Computed values

Formula, Symmetry, Method, Remark, Result
Sr2Li2CoO2S2, I4/mmm, DFT-r2SCAN, doubtful: the cell isn't fully relaxed, magnetic moment per atom 0.3 Bohr magnetons per atom
tetragonal Sc2ZnIn, "P4/mmm, No. 123", DFT (LDA), -, average DOS within approximately ±0.4 eV of the Fermi level 0.721 states/eV per atom
monoclinic LaN2, "C2/c, No. 15", WC, -, average DOS within approximately ±0.2 eV of the Fermi level 0.494 states/eV per atom; free-carrier plasma energy averaged over all directions 4.971 eV; direction-averaged ρλ 11.02 10⁻¹⁶ Ω m²
Rh2PdSi2, P4/mbm, DFT (LDA), -, mean atomic volume 13 A^3/atom